First-principles data

- CrBa₃N₃ (P6₃/m, No. 176), oxygen at the nitrogen position (O_N), 1-in-12 replacement: HSE06 ΔE_sub -2.9 eV
- Nb₃Ti₁₃ (Amm2, No. 38), tantalum at the titanium position (Ta_Ti) (site 1 of 7), 1-in-26 replacement: PET-OMAD-S (machine-learned potential) (remark: doubtful: it relaxed to a cell whose proportions differ from the given one's by over 8%) ΔE_sub 0.2 eV
- BiSnAu (P3m1, No. 156), aluminum at the tin position (Al_Sn), 1-in-9 replacement: PBEsol ΔE_sub 0.2 eV
- ZnNi₃Sc₂ (P6₃/mmc, No. 194), magnesium at the scandium position (Mg_Sc), 1-in-12 replacement: PBEsol ΔE_sub 0.5 eV
- La2Rh4ZnGa3 (P-4m2), Al substituting for Zn, 1 in 4: HSE06 (remark: doubtful: it includes the strain energy of another functional's geometry) ΔE_sub -0.8 eV
- Ni₃Pt₃Hf₂ (P6₃/mmc, No. 194), titanium at the hafnium position (Ti_Hf) (site 2 of 2), 1-in-12 replacement: PBEsol ΔE_sub 0.5 eV
- Al₂Ru (I4/mmm, No. 139), nickel at the aluminum position (Ni_Al), 1-in-18 replacement: r²SCAN+rVV10 (remark: doubtful: it includes the strain energy of another functional's geometry) ΔE_sub 1.3 eV
- Ta₂MgS₄ (Imm2, No. 44), phosphorus at the sulfur position (P_S) (4-fold site), 1-in-20 replacement: HSE06 ΔE_sub 1.7 eV
- Mn₂TaSi (Fm3̄m, No. 225), germanium at the silicon position (Ge_Si), 1-in-8 replacement: PBEsol ΔE_sub 0.8 eV
- stannite-type HgCu₂SiTe₄, carbon at the silicon position (C_Si), 1-in-4 replacement: HSE06 (remark: doubtful: it includes the strain energy of another functional's geometry) ΔE_sub 3.9 eV
- δ-AuSn (P63/mmc), Na substituting for Sn, 1 in 16: LDA (remark: doubtful: it includes the strain energy of another functional's geometry) ΔE_sub 0.0 eV
- Ag₂YLa (Fm3̄m, No. 225), platinum at the silver position (Pt_Ag), 1-in-16 replacement: PET-OMat-S (machine-learned potential) ΔE_sub -1.8 eV
- Pd₄La₃Ge₄ (C2/m, No. 12), silicon at the germanium position (Si_Ge) (5-fold site), 1-in-12 replacement: HSE06 (remark: doubtful: it includes the strain energy of another functional's geometry) ΔE_sub -0.2 eV
- HfGeSiN₄ (I2₁2₁2₁, No. 24), aluminum at the silicon position (Al_Si), 1-in-4 replacement: PBEsol ΔE_sub 1.7 eV
- BiCuBa (P6₃/mmc, No. 194), germanium at the bismuth position (Ge_Bi), 1-in-8 replacement: optB88-vdW ΔE_sub 0.5 eV
- PtTe2 (P-3m1), Ag substituting for Pt, 1 in 9: PBEsol ΔE_sub 1.2 eV